Task: estimate the DFT-r2SCAN result for a Zn atom (neighbours O at 1.94 and 1.96 Å; H at 1.75 Å; nearest metal Ga at 2.56 Å; 1.34 Å from the defect) at an O vacancy holding one H (charge -1; as H on metal; the missing O was bonded to 1 Ga and 2 Zn; nearest metals Zn at 1.3 Å, Zn at 1.6 Å, Ga at 1.7 Å, In at 3.1 Å and Zn at 3.5 Å) in low-density a-InGaZnO₄ (ρ = 5.24 g/cm³) (remark: such values missed their lab check; a learned potential made the glass; metals trap two of the electrons, and in HSE06 such forms are almost never as stable as charge +1).
Answer: quadrupole coupling C_Q of ⁶⁷Zn 23.4 MHz and field-gradient asymmetry η 0.26